compound & symmetry & system & theory & remark & result \\
\hline
niobium hafnium oxide Nb₃HfO₈ & C222, no. 21 & - & r2SCAN & doubtful: it includes the strain energy of another functional's geometry & formation energy from the elements -3.0 eV per atom \\
ordered Cd₀.₅Zn₀.₅Te & P3m1, no. 156 & - & PBEsol & - & computed lowest direct bandgap 0.713 eV \\
L10 NiCu & P4/mmm, no. 123 & (100)-plane biaxial strain: +3% & EAM (force field) & without LO-TO splitting & top zone-centre optical mode 246 cm-1 \\
sodium gold bromide Na₃AuBr₄ & I4/mmm, no. 139 & - & PBE & - & me* 0.40 m₀ \\
intermetallic IrNi₅Cu₂Al₈ & Cmmm, no. 65 & uniaxially strained by +2.4% along [100], zero transverse strain & PBEsol & - & D(E) averaged from about 0.4 eV below to about 0.4 eV above EF 0.369 states/eV per atom; strain energy 3.962 meV/atom; uniaxial stress σ (positive in tension) 4.271 GPa \\
magnesium titanium osmium carbide MgTiOs₂C₄ & P4mm, no. 99 & - & PET-OMat-S (machine-learned potential) & - & formation energy from the elements 0.4 eV per atom \\
zirconium tantalum germanide ZrTaGe₂ & Pmm2, no. 25 & uniaxially strained by -2.4% along [010], zero transverse strain & WC & - & computed band gap 0.0 eV \\
Tl₆NbAsSe₈ & P4̄3m, no. 215 & (001)-plane biaxial strain: -2% & PET-OMAD-S (machine-learned potential) & - & strain energy 3.210 meV/atom; mean in-plane normal stress in the tension-positive convention -0.919 GPa \\
Ge2Si3 & C2/m & - & PBEsol & doubtful & me* 0.26 m₀ \\
lanthanum yttrium lutetium oxide La₂Y₂Lu₂O₉ & P3m1, no. 156 & -2.4% strain applied along the [0001] axis & WC & - & computed lowest direct bandgap 3.640 eV \\
K₄P₃Br₃ & Cm, no. 8 & - & PBE & - & b-axis length 8.172 Å; lattice constant c 9.435 Å; mass density 1.914 g cm⁻³; mean nearest-neighbor separation 2.825 Å; conventional unit cell angle β 108.8 deg \\
ordered NiGe₀.₁₂₅Si₀.₈₇₅ & Pm, no. 6 & +3.6% strain applied along the [001] axis & GFN1-xTB (tight binding) & doubtful: it relaxed to a cell whose proportions differ from the given one's by over 8% & volume 14 Å^3/atom \\
copper cadmium tin oxide Cu₂CdSnO₄ & P3̄m1, no. 164 & under 16 GPa & LDA (VWN) & - & D(E) averaged from about 0.2 eV below to about 0.2 eV above EF 0.470 states/eV per atom; maximum atom-resolved spin moment 0.000 μB \\
barium lead iron oxide BaPbFe₄O₈ & Imm2, no. 44 & - & PBE+U & - & cell parameter a 8.550 Å; b-axis length 9.643 Å; lattice constant c 5.331 Å \\
ordered Ba₀.₅Sr₀.₅HfO₃ & Fm3̄m, no. 225 & +3% equibiaxial strain in (001), other strain components zero & PBE & - & computed lowest direct bandgap 3.475 eV \\
zinc-blende Si₀.₅Ge₀.₅ & - & - & GFN1-xTB (tight binding) & - & Hill shear modulus 39.32 GPa; polycrystalline Young's modulus (Hill) 100.7 GPa; energy relative to the Pmm2 phase 14.34 meV/atom; Poisson's ratio (Voigt–Reuss–Hill average) 0.280; Vickers hardness predicted by an empirical model 5.937 GPa \\